crystal & case & theory & remark & result \\
\hline
Si vacancy near the interface of a HfO$_{2}$/SiO$_{2}$ bilayer on Si$_{0.75}$Ge$_{0.25}$(001) strained to match Si & IF 4, lower (001) Si$_{0.75}$Ge$_{0.25}$ face against SiO$_{2}$, depth 7.3 Å in Si$_{0.75}$Ge$_{0.25}$, NN: 1 Ge, 3 Si & r2SCAN & one site in one model; a nearby site is lower; a lower state of another sort isn't counted; includes a wider rearrangement of the stack; not converged with the cell's size; the same calculation in HSE06 missed its lab check & effective U for charge state -1 0.19 eV \\
oxygen interstitial near the interface between monoclinic HfO$_{2}$(001) and amorphous SiO$_{2}$ & 2.1 Å into the monoclinic HfO2 from interface 1, bonded to 1 O at charge +2, bonded to 1 Hf + 2 Si at charge -2 & r2SCAN & one site in one model; includes a wider rearrangement of the stack; the defect moves or rebonds away from this site; not converged with the cell's size; the same calculation in HSE06 missed its lab check & effective U for charge state -1 -0.45 eV \\
interstitial O in amorphous In-Ga-Zn oxide (In:Ga:Zn = 4:1:1) & at a site where it rests at charge 0 as a peroxide ion, with O bonded to In at 2.15 Å, In at 2.37 Å, and O bonded to In at 2.15 Å, In at 2.28 Å, In at 2.38 Å & DD-PBE0 & a learned potential made the glass; not checked against measurements, and a related check on crystals missed; a single hole may be bound too weakly; one site in one model; includes a lasting rearrangement of the glass & effective U of the defect -0.55 eV \\
O interstitial near where Al$_{2}$SiO$_{5}$ meets the (0001) face of GaN & 0.4 Å into the amorphous Al2SiO5 from interface 2, the N face, (000-1), of GaN against Al2SiO5, bonded to 1 H + 1 N at charge 0, bonded to 2 Al at charge -2 & r2SCAN & one site in one model; includes a wider rearrangement of the stack; the defect moves or rebonds away from this site; the same calculation in HSE06 missed its lab check & effective U for charge state -1 0.03 eV \\
interstitial H atom near the interface of an Al$_{2}$O$_{3}$ layer on Ge(001) & 0.9 Å into the amorphous Al2O3 from interface 1, the upper (001) face of Ge against Al2O3, bonded to 1 O at charge +1, bonded to 1 O at charge -1 & r2SCAN & one site in one model; includes a wider rearrangement of the stack; the H stays a proton, with its electrons on the stack's own atoms; the same calculation in HSE06 missed its lab check & effective U for charge state 0 -0.40 eV \\
germanium monovacancy near the interface of SiO$_{2}$ with the (001) face of germanium & 3.4 Å deep on the Ge side of interface 1, 4 Ge bonds at the site & r2SCAN & one site in one model; a nearby site is lower; a lower state of another sort isn't counted; not converged with the cell's size; the same calculation in HSE06 missed its lab check & effective U for charge state +1 0.34 eV; effective U for charge state 0 -0.10 eV; effective U for charge state -1 0.36 eV \\
near-interface Ge vacancy, SiO$_{2}$ on relaxed (001) Si$_{0.25}$Ge$_{0.75}$ & Si$_{0.25}$Ge$_{0.75}$ side of interface 2, d = 6.1 Å, NN = 3 Ge + 1 Si & TASK & one site in one model; a nearby site is lower; a lower state of another sort isn't counted; the same calculation in HSE06 missed its lab check & effective U for charge state -1 0.43 eV; effective U for charge state -2 0.34 eV; effective U for charge state -3 0.26 eV \\
an Al vacancy near the interface of SiO2 on the polar faces of Al0.25Ga0.75N & 5.9 Å into the Al0.25Ga0.75N from interface 1, the metal face, (0001), of Al0.25Ga0.75N against SiO2, at a site bonded to 4 N & r2SCAN & one site in one model; the defect moves or rebonds away from this site; not converged with the cell's size; a broken-symmetry spin state; the same calculation in HSE06 missed its lab check & effective U for charge state +1 -0.06 eV \\